First-principles data

Pr2ScRhO6 [P2_1/c]; r²SCAN; effective mass of electrons 1.10 m_0
TbYO2Te [P2_1/m]; r²SCAN; effective mass of electrons 0.68 m_0
Ba2TeSe4 [P2_1/m]; r2SCAN+rVV10; effective mass of electrons 0.47 m_0
Y3BiRu4O14 [R-3m]; r²SCAN; effective mass of electrons 2.30 m_0
RbTlY2S4 [P-6m2]; r2SCAN+rVV10; effective mass of electrons 0.88 m_0
Cs2ReI2Cl4 [I4/mmm]; r2SCAN+rVV10; effective mass of electrons 7.00 m_0
Hf2ZrNi4Bi4 [I-42m]; r²SCAN; effective mass of electrons 0.80 m_0
Cs2PbTa6Cl18 [R-3]; r²SCAN; effective mass of electrons 12.00 m_0
Pb2NiWO6 [Fm-3m]; r2SCAN+U; effective mass of electrons 2.40 m_0
BiBSe3O9 [P2_1/c]; r²SCAN; effective mass of electrons 2.40 m_0
Ca2I3Cl [C2/m]; r2SCAN+rVV10; effective mass of electrons 0.81 m_0
C14H12N4O4 [P-1]; r2SCAN+rVV10; effective mass of electrons 3.80 m_0
Rb3NiO3 [C2/m]; r2SCAN+U; effective mass of electrons 40.00 m_0
PaI3Cl [C2/m]; r2SCAN+rVV10; effective mass of electrons 21.00 m_0
wurtzite MgSe; r2SCAN+rVV10; effective mass of electrons 0.22 m_0
Ba3Y2O6 [I4/mmm]; r²SCAN; effective mass of electrons 1.30 m_0
Cs2TlAg3Cl6 [P4/mmm]; r2SCAN+rVV10; effective mass of electrons 0.47 m_0
K2CaZn2O4 [C2/m]; r²SCAN; effective mass of electrons 0.40 m_0
Ag3Bi3NpS8 [R-3m]; r²SCAN; effective mass of electrons 0.59 m_0
BaCaSi [Pnma]; r²SCAN; effective mass of electrons 0.35 m_0
CuZnGe2O6 [C2/c]; r²SCAN; effective mass of electrons 7.00 m_0
ZnCl2·3H2O [P-1]; r2SCAN+rVV10; effective mass of electrons 0.44 m_0
K2Sc2HfS6 [C2/m]; r²SCAN; effective mass of electrons 0.81 m_0
Cu6NbVTe8 [P-42m]; r2SCAN+rVV10; effective mass of electrons 2.00 m_0
Hg3S2I2 [Imma]; r2SCAN+rVV10; effective mass of electrons 0.25 m_0
ferroelectric thiourea (CH4N2S); r2SCAN+rVV10; effective mass of electrons 2.60 m_0
Ruddlesden-Popper K3Zn2F7; r²SCAN; effective mass of electrons 0.52 m_0
PbPaF6 [Fm-3m]; r²SCAN; effective mass of electrons 2.10 m_0
TlNi2SbO6 [R3]; r2SCAN+U; effective mass of electrons 0.28 m_0
AgAmBr6 [C2/m]; r2SCAN+rVV10; effective mass of electrons 9.90 m_0
C10H15N9Zn [P-1]; r2SCAN+rVV10; effective mass of electrons 16.00 m_0
SrHfGeO5 [C2/c]; r²SCAN; effective mass of electrons 0.46 m_0